Task: estimate the HSE06 on r2SCAN geometries result for an O atom (bonded to 1 In and 2 Ga; 3.62 Å from the defect) at an O vacancy (charge 0; the missing O was bonded to 3 In; nearest metals In at 1.7 Å, In at 1.9 Å, In at 2.0 Å, Zn at 3.1 Å and Zn at 3.4 Å) in InGaZnO4 in a low-density amorphous state at 4.75 g/cm³ (remark: such values missed their lab check; a learned potential made the glass).
Answer: nuclear quadrupole coupling constant C_Q of ¹⁷O 5.73 MHz